Calculated properties

r²SCAN with spin–orbit coupling gives PtPdRhFe in I-4m2 a magnetic anisotropy energy density of 11.6 MJ/m³, a magnetic anisotropy ΔE of 4.1 meV per magnetic atom, a μ₀H_a of 27 T, a dimensionless magnetic hardness (κ) of 3.60 and a theoretical limit of the magnetic energy product (BH)_max of 224 kJ/m³.

DFT (r2SCAN) predicts that Cr2O3 in R-3 has an asymptotic Curie temperature of -300 K. As measured, Cr2O3 (Al2O3 type, R-3c) has a Curie-Weiss temperature of -485 K.

HSE06 with spin–orbit coupling gives AlZr3C2 MAX phase a σc/τ (undoped, 300 K) of 81 ×10¹⁸ per Ω m s, a σc/τ (undoped, 600 K) of 86 ×10¹⁸ per Ω m s and a σc/τ (undoped, 900 K) of 91 ×10¹⁸ per Ω m s.

DFT (r2SCAN) predicts that the 193Ir nuclear gamma resonance (NGR) spectrum of Zn3Ir2RhZr3 in P-62m has a ΔEQ(Ir) of 4.01 mm/s, a principal component of the electric field gradient at the iridium site of 26.0 ×10²¹ V/m² and a η of the EFG at Ir of 0.00.

r²SCAN+rVV10 gives Bi2SbTe3 in P-3m1 a principal component of the electric field gradient at the antimony site of 0.39 ×10²¹ V/m², a modulus of the antimony nuclear quadrupole coupling e²Qq/h of 5.11 MHz and a frequency of the uppermost Sb NQR line of 1.53 MHz.

r²SCAN+rVV10 predicts that TcHg2I8 in C2/m has a principal component of the electric field gradient at the mercury site of 19.4 ×10²¹ V/m², a η of the EFG at Hg of 0.85, a modulus of the mercury nuclear quadrupole coupling e²Qq/h of 182 MHz and a frequency of the uppermost Hg NQR line of 101 MHz.

HSE06 with spin–orbit coupling predicts that n-type carriers in Li2B2Se5 in C2/c has a Seebeck coefficient at 300 K and a carrier concentration of 1e+21 cm⁻³ of -30 μV/K.

r²SCAN with spin–orbit coupling predicts that Pt6MnZr in P4/mmm has an orbital magnetic moment of manganese with spins along c of 0.026 μ_B and a m_orb(Mn) for M ∥ a of 0.023 μ_B.